Computed values

gaseous Ti(NMe2)(OH)3⁻ (doublet, anion of: (dimethylamido)trihydroxotitanium) was studied in ωB97X-D3(BJ), where its largest angle subtended at Ti by two O atoms equals 115 deg.